Calculated properties

Q: What does ωB97M-V//r2SCAN+rVV10 give for the reaction O-[C3H9Si]* + Hf(NEtMe)4 → O-Hf(NEtMe)3* + [C3H9Si]NEtMe (Hf(NEtMe)4 = tetrakis(ethylmethylamido)hafnium) at a full inhibitor layer of (dimethylamino)trimethylsilane (bound by SiMe3(NMe2) + H* → SiC3H9* + C2H7N; 2.8 per nm²), less one molecule per cell, on a-SiO₂ with an OH site density of 4.1 sites/nm² (simulation cell cross-section 1.45 nm²) (remark: not checked against measurements; one patch of a glass that a learned potential made; other bonds change too; the slab has a lower form)?
A: The ΔE, separated reactants → separated products is -2.29 eV.

Q: What does HSE06 hybrid DFT give for C on P's site in zinc-blende InP (F-43m) (charge -1)?
A: The C–In distance to the 4 nearest In neighbors is 2.24 Å and the longitudinal force constant Φ_L(C–In) for the 4 In atoms nearest to C is 6.8 eV/Å².

Task: estimate the LAK on r2SCAN geometries result for an O atom (bonded to 3 In; 2.34 Å from the defect) at interstitial H (charge +1; as a hydroxyl; nearest metals In at 2.5 Å, In at 2.5 Å, In at 2.6 Å, In at 2.7 Å and In at 2.8 Å) in In₂O₃ with an amorphous structure (remark: such values missed their lab check; a learned potential made the glass).
Answer: ¹⁷O quadrupole coupling C_Q (eQV_zz/h) 4.49 MHz

Task: estimate the HSE06 ΔSCF on r2SCAN+rVV10 geometries result for a surface Si atom (bonded to 4 N; 3.6 Å below the adsorbate-free surface's top heavy atom) beside intact adsorbed ZrCp(NMe2)3 on amorphous Si₃N₄ slab terminated by NH₂ (4.3 nm⁻²) and NH (4.3 nm⁻²) (adsorbate coverage of 0.86 per nm²) (remark: its lab check passed, but had no case like this; one small patch, and a learned potential made the glass; the surface is metastable, as it has a lower form; partly dissociated, with a bond stretched by over 18%; a bond of the surface opens).
Answer: Si 2p3/2 XPS peak position on a binding-energy scale zeroed at the adsorbate-free surface's vacuum level and calibrated with one measured line 105.34 eV and Si 2p3/2 core-level shift with respect to the substrate line 0.07 eV

Q: What does LDA on r2SCAN+rVV10 geometries give for a free-standing (100) film of 6 cation layers cut from polar orthorhombic (Pca21) ZrO2 (polar axis c, 1×2 cell, bare, doped with 2 Al for Zr and 1 O vacancy per 51 Å² cell, dopants in the outermost cation layer) (remark: the same calculation in r2SCAN+rVV10 missed its lab check; includes the doped film's leaving its phase with the dopants in the middle)?
A: The segregation energy E_seg relative to the slab centre (negative = favourable) is -0.754 eV per Al.

Task: estimate the HSE06 ΔSCF on r2SCAN+rVV10 geometries result for a Cl atom (bonded to Si, and to Si of the surface) of intact adsorbed SiMe2Cl2 on pristine p(2×2)-reconstructed Si(100) with buckled dimers (adsorbate coverage of 0.85 per nm²) (remark: not checked against measurements; at best metastable, as a reacted form is lower).
Answer: core-level Cl 2p3/2 binding-energy shift (relative to Cl bonded to Si in gaseous SiMe2Cl2) -0.31 eV

Task: estimate the r2SCAN+rVV10 result for ytterbium-doped tetragonal Hf₀.₅Zr₀.₅O₂ (space group P42/nmc) with Yb on 6.25% of its cation sites and compensating vacancies on 1.56% of its O sites (zero pressure, one Hf₁₅Zr₁₅Yb₂O₆₃ SQS) (remark: not checked against measurements; 4f levels left out).
Answer: calculated bandgap (counting any defect levels) 4.64 eV

Task: estimate the optB88-vdW//r2SCAN+rVV10 result for the reaction BuSH → SBu* + H* (by S-H scission; BuSH = butanethiol) on bare Co(0001) surface (simulation cell cross-section 0.84 nm²) (remark: r2SCAN+rVV10 missed its lab check on barriers).
Answer: transition-state energy relative to the adsorbed state 0.28 eV and ΔE_TS (vs. separated reactants) -1.13 eV

Task: estimate the PBE0-D3(BJ)//ωB97X-D3(BJ) result for gaseous AlCl3(AsH3) (name: (arsine)trichloroaluminium) (remark: not checked against measurements).
Answer: vertical ionisation energy (VIE) 10.55 eV, adiabatic electron affinity 1.03 eV and vertical photodetachment energy of the anion 2.45 eV

Task: estimate the optB88-vdW//rev-vdW-DF2 result for the reaction Mo(NH3)Cl5* → Mo(HCl)(NH2)Cl4* on Mo/N-terminated β-Mo2N(001) (remark: this method puts whole depositions too far uphill).
Answer: energy change of the surface reaction, each species adsorbed on its own 2.18 eV

Q: What does r2SCAN+rVV10 give for Ge-doped rocksalt Al₀.₇₅Sc₀.₂₅N with Ge on 18.8% of cation sites and charge-compensating cation vacancies on 6.25% (zero pressure, one Al₂₄Sc₁₂Ge₉N₄₈ SQS)?
A: The V/N_cation is 18.58 Å^3.

Q: What does PBE0-D3(BJ)//ωB97X-D3(BJ) give for the gas-phase ion-pair formation e⁻ + SiMe2F(NHSiMe3) → SiMe2F⁻ + NHSiMe3⁺ (rearranged) + e⁻ (remark: not checked against measurements)?
A: The thermochemical onset at 0 K is 9.57 eV.

Q: What does r2SCAN with HSE06 band edges give for Pb on In's site in InAl7N8 (Cm) (an ordered alloy, with the pure elements as reservoirs) (remark: not checked against measurements)?
A: The defect formation energy with E_F halfway between the VBM and CBM is 2.38 eV and the q minimizing the formation energy E_f(q) at E_F = E_g/2 above the VBM is 1 e.

Task: estimate the DD-RSH-CAM result for the point defect Ge_Se in wurtzite CdSe (No. 186).
Answer: nearest-neighbour distance d_NN of Ge (neighbour: Cd), charge -1 2.56 Å and off-center displacement of Ge (charge state -1) 0.10 Å

Task: estimate the r2SCAN+rVV10 result for the reaction Si-OH + HF → Si-F + H2O of one molecule with one Si-OH bond in amorphous SiO2 with one OH group to six Si (modelled as Si36O75H6) (at one 1.61 Å bond picked as typical, with the attacked Si bonded to 4 O, and the leaving O to 1 H and 1 Si at an angle of 119° to the bond, in the product) (remark: the glass is a bond-switching model).
Answer: Si(attacked)–F(molecule) distance 1.58 Å

Q: What does r2SCAN+rVV10 on rescaled rev-vdW-DF2 geometries give for N substituting for one Mo atom at a depth of 1.1 Å in Si-terminated tetragonal MoSi₂(112) (off-site relaxation of N) (remark: the same calculation in rev-vdW-DF2 missed its lab check on pure metals)?
A: The substitutional impurity formation energy (μ_N set by gaseous NH₃ minus 3/2 H₂, μ_Mo by bulk solid Mo) is 3.22 eV and the impurity segregation energy, E(this site) − E(same site type 5.0 Å deep) is -2.09 eV.

Q: What does ωB97M-V//r2SCAN+rVV10 give for the reaction Si-H* + Ti(OiPr)4 → Si-Ti(OiPr)3* + iPrOH (ligand exchange on a hydrogen-ended surface) on hydrogen-terminated (100) surface of Si₀.₅Ge₀.₅ (2×1 reconstruction, one H per dimer atom) (periodic surface cell, 1.22 nm²) (remark: not checked against measurements; one random arrangement of the alloy)?
A: The overall reaction barrier, maximum energy rise from any state to a subsequent state, including product desorption is 1.40 eV.

Q: What does binary-encounter-Bethe (BEB) theory on Hartree-Fock orbitals with an ωB97M-V threshold give for gaseous RhCp(N2) (name: (cyclopentadienyl)(dinitrogen)rhodium) (remark: not checked against measurements; Hartree-Fock's electronic state may differ from DFT's; a ground state's spin is unsure)?
A: The 50 eV total electron ionisation (EI) cross-section is 18.1 Å², the 70 eV total electron ionisation (EI) cross-section is 19.3 Å², the 100 eV total electron ionisation (EI) cross-section is 19.0 Å², the 200 eV total electron ionisation (EI) cross-section is 15.4 Å², the 500 eV total electron ionisation (EI) cross-section is 9.22 Å² and the 1000 eV total electron ionisation (EI) cross-section is 5.64 Å².

Task: estimate the PBEsol + defect scattering theory result for interstitial W in CoSi2 (Fm-3m) (remark: not checked against measurements).
Answer: specific residual resistivity (dilute limit) 13.5 μΩ cm per at.%

Q: What does PBE0-D3(BJ)//ωB97X-D3(BJ) give for the removal of CHF₂ from gaseous C₂HF₅ to leave CF₃ (parent molecule: pentafluoroethane) (remark: not checked against measurements)?
A: The BDE(0 K) is 3.85 eV.

Q: What does LAK on r2SCAN geometries give for an O atom (bonded to 2 In and 1 Zn; to 2 In, 1 Ga and 1 Zn without the defect; 1.60 Å from the defect) at an O vacancy holding two H (charge +2; as one H on metal and a hydroxyl; the missing O was bonded to 1 In, 1 Ga and 2 Zn; nearest metals Ga at 1.9 Å, Zn at 2.1 Å, Zn at 2.5 Å, In at 2.6 Å and Ga at 3.5 Å) in a-InGaZnO₄ cooled at a rate of 3 × 10¹² K/s (remark: such values missed their lab check; a learned potential made the glass; includes a lasting rearrangement of the glass)?
A: The ¹⁷O quadrupole coupling C_Q (eQV_zz/h) is 4.13 MHz.

Task: estimate the DFT (PBEsol) result for ZnO in the B4 (wurtzite) structure (stress-free, uniform polarization reversal through the layered hexagonal structure) (remark: not checked against measurements).
Answer: ferroelectric switching energy barrier 121.7 meV per formula unit

Q: What does HSE06 (partly with r2SCAN force constants) + T-matrix and Boltzmann transport give for the point defect Asᵢ in 3C-SiC (charge state +1, 2 unpaired electrons, free-carrier scattering neglected) (remark: the same calculation in r2SCAN missed its lab check on dopants that give free carriers; the defect's scattering is probably a little low; leaves out scattering by the defect's spin or reorientation; may not be converged in the phonon mesh; rough, as a distortion around the defect is nearly unstable)?
A: The concentration of defects at which the phonon thermal conductivity at room temperature falls by 10% is 9.9e+17 cm^-3 and the concentration of defects at which the phonon thermal conductivity at room temperature falls by 50% is 2.2e+19 cm^-3.

Q: What does optB88-vdW//rev-vdW-DF2 give for the F-transfer step from adsorbed CF₂O to the W(110) surface, CF₂O* → CFO* + F* (remark: the same calculation in rev-vdW-DF2 missed its lab check; the saddle is mainly another motion than the bond's breaking)?
A: The E_TS − E_IS, with the adsorbed reactant as initial state is 0.19 eV and the E_TS − E(gas-phase reactant) is -1.16 eV.